Computed values

Formula & Symmetry & System & Theory & Remark & Result \\
\hline
polar orthorhombic (Pca21) ZrO2 with Mg on 3.12% of the cation sites and compensating vacancies on 1.56% of the O sites & - & clamped to the polar phase's (111) plane at -1% biaxial strain, in its own lowest orientation, one quasi-random Zr31MgO63 cell & r2SCAN+rVV10 & not checked against measurements & short lattice constant of the pseudocubic cell 5.047 Å; second-longest pseudocubic lattice parameter 5.075 Å; longest cell edge in the pseudocubic setting 5.240 Å \\
Si & - & interstitial ruthenium atom, charge state -1, S = 1/2, approximately D2d symmetry & DD-PBE0 on HSE06 geometries & - & total net spin on ruthenium atoms 0.52 electrons; total net spin on silicon atoms 0.48 electrons \\
4H-CSi & P63mc, hexagonal & silicon-site manganese, 4H polytype, charge 0, spin 3/2, on the hexagonal site of Si, about C3v symmetry, nucleus: C with 3 Si at 1.84 to 1.85 Å and 1 Mn at 2.00 Å, 2.0 Å from the atom with the most spin & r2SCAN on HSE06 geometries & may be spin-contaminated & spin-up minus spin-down electron count in the atom's Voronoi cell 0.076 electrons \\
the reaction cyclo[CCCH2CHCHCHCH2CH]* → cyclo[CCCH2CHCHCCH2CH]* + H* on Rh(211) & - & - & RPBE//rev-vdW-DF2 & - & Ea from the adsorbed reactant 1.37 eV \\